Calculated properties

AgP15 [P-1], Se on P's site, site 2i at 0.37 0.55 0.63, in the growth that favours it most
functional: r2SCAN+rVV10 with HSE06 band edges
formation energy (E<sub>F</sub> = E<sub>g</sub>/2): 0.30 eV

β-lead(II) oxide [Pbcm], substitutional Cl on the O site, at the defect's most favorable μ limit
functional: r2SCAN+rVV10 with HSE06 band edges
remark: further charges may be stable
formation energy (E<sub>F</sub> = E<sub>g</sub>/2): 1.03 eV

wurtzite cadmium sulphide [P6<sub>3</sub>mc], substitutional N on the S site, at the defect's most favorable μ limit
functional: r2SCAN+rVV10 with HSE06 band edges
formation energy (E<sub>F</sub> = E<sub>g</sub>/2): 2.97 eV

Sr<sub>2</sub>CuO<sub>2</sub>Br [R-3m], O on the Br site, at the defect's most favorable μ limit
functional: r2SCAN with HSE06 band edges
remark: further charges may be stable
formation energy (E<sub>F</sub> = E<sub>g</sub>/2): 1.63 eV

Zn<sub>2</sub>Sn<sub>2</sub>AsP<sub>3</sub> [C2], substitutional Sb on the Sn site, at the defect's most favorable μ limit
functional: r2SCAN with HSE06 band edges
formation energy (E<sub>F</sub> = E<sub>g</sub>/2): 1.02 eV

cubic indium phosphide [F-43m], Ti at an interstitial site, at the defect's most favorable μ limit
functional: r2SCAN+rVV10 with HSE06 band edges
remark: further charges may be stable
formation energy (E<sub>F</sub> = E<sub>g</sub>/2): 2.91 eV

Sr<sub>3</sub>Al<sub>3</sub>Ge<sub>2</sub>SbO<sub>14</sub> [P321], Sr vacancy, at the defect's most favorable μ limit
functional: r2SCAN with HSE06 band edges
remark: further charges may be stable
formation energy (E<sub>F</sub> = E<sub>g</sub>/2): 2.48 eV

yttrium scandate [Ibca], H at an interstitial site, at the defect's most favorable μ limit
functional: r2SCAN with HSE06 band edges
formation energy (E<sub>F</sub> = E<sub>g</sub>/2): 0.61 eV

SrCuSbOSe2 [P21/m], Sr vacancy, in the growth that favours it most
functional: r2SCAN with HSE06 band edges
remark: further charges may be stable
formation energy (E<sub>F</sub> = E<sub>g</sub>/2): 0.86 eV

fergusonite lanthanum niobate [C2/c], substitutional Zr on the La site, at the defect's most favorable μ limit
functional: r2SCAN with HSE06 band edges
remark: further charges may be stable
formation energy (E<sub>F</sub> = E<sub>g</sub>/2): -0.25 eV

tetragonal terbium phosphate, O self-interstitial, at the defect's most favorable μ limit
functional: r2SCAN with HSE06 band edges
formation energy (E<sub>F</sub> = E<sub>g</sub>/2): 3.24 eV

paracostibite (cobalt antimony sulfide), substitutional Se on the S site, at the defect's most favorable μ limit
functional: r2SCAN with HSE06 band edges
formation energy (E<sub>F</sub> = E<sub>g</sub>/2): 0.15 eV